First-principles data

With PBEsol, we obtain for BaLi$_2$GeSSe$_3$ (P1) (remark: doubtful: it relaxed to a cell whose proportions differ from the given one's by over 8%) an electron effective mass m* of 0.38 mₑ. Calculations on AgAlSe2 (Pna21) with HSE06 yield an electron effective mass m* of 0.17 mₑ. With SG4, we obtain for C6H4Br2S (P21/c) (at 1.5 GPa) (remark: doubtful) an electron effective mass m* of 5.79 mₑ. With LDA, we obtain for ordered Cd$_{0.6}$Zn$_{0.4}$S$_{0.2}$Te$_{0.8}$ (Cm) an electron effective mass m* of 0.06 mₑ. Calculations on LiAg$_2$PCl$_6$ (R3) with r2SCAN-L (remark: doubtful) yield an electron effective mass m* of 2.07 mₑ. With rev-vdW-DF2, we obtain for SeO$_2$ (P2$_1$2$_1$2$_1$) an electron effective mass m* of 0.85 mₑ. Calculations on Na4MgSi2Se6 (C2) (-1% uniaxial strain along [100]) with HSE06 (remark: doubtful) yield an electron effective mass m* of 0.44 mₑ. Calculations on CsCuC$_2$ (P4/mmm) with MGGAC yield an electron effective mass m* of 0.47 mₑ. With HSE12s, we obtain for C$_6$H$_2$Br$_2$N$_2$O (P2$_1$2$_1$2$_1$) (under 2 GPa) an electron effective mass m* of 2.85 mₑ. With r2SCAN+rVV10, we obtain for CaClI (C2/m) (remark: doubtful) an electron effective mass m* of 0.77 mₑ. With PBEsol, we obtain for PbSb2O6 (P-31m) (at 7.5 GPa) an electron effective mass m* of 0.45 mₑ. With PBEsol, we obtain for LiNbCl6 (R-3) an electron effective mass m* of 1.50 mₑ.